Computed values

crystal  space group  functional  magnetic moment [μB per atom]
Sr2CrRuO6  Pmma  r2SCAN+U  0.0
Ba3Cu2ZnAs3  No. 189  DFT (PBE)  0.1